crystal	method	remark	result
largely disordered Pt3Lu gate electrode on HfO2, with 4.5 interfacial O atoms per nm²	r2SCAN	a learned potential made the glass; this method failed its lab check	effective work function 5.098 eV
I4/mmm ZrH2(101) on R3m GeTe(11-20)	r2SCAN+rVV10	this method failed a lab check: work of separation	work of separation 1.23 J/m²
Pd20Te7(01-12)/NaInS2(10-14) contact	r2SCAN+rVV10 with HSE06 band edges	this method failed a lab check: a barrier's change between two metals on one substrate	electron barrier 0.99 eV; hole barrier 1.81 eV
Ag(111) in contact with AlF3(10−10) (rhombohedral trifluoride structure)	r2SCAN+rVV10	-	spacing 2.56 Å
PtSi/Si(001), with interfacial Al	r2SCAN	-	interface energy 0.63 J/m²
LuVO4(100) deposited on t-HfO2(101)	r2SCAN+rVV10	-	work of separation 1.42 J/m²; shortest distance across 2.08 Å; interface dipole 0.59 eV
4H-SiC covered by Ti0.9Ba0.1O1.63N0.18	dielectric-dependent PBE0	a learned potential made the glass	theoretical insulator gap 4.134 eV
hexagonal La(0001) deposited on HgI2(001)	r2SCAN+rVV10	this method failed a lab check: work of separation	work of separation 2.11 J/m²